Computed values

According to DFT (PBEsol), the band of the symmetric C-H stretch of CH2 bonded to C and O (the higher in wavenumber of 2 such; one mode per cell) at the reacting site after the step O-HfCl3* + glycol → O-HfCl2(OCH2CH2OH)* + HCl (earlier: HfCl4 binds at O-H and loses Cl as HCl) on α-cristobalite SiO2(101) with 4.9 single silanols per nm² (1.6 nm² cell) (remark: such values missed their lab check in r2SCAN+rVV10; another conformer than in r2SCAN+rVV10; the product may have lower forms) has a harmonic frequency of 2954 cm⁻¹.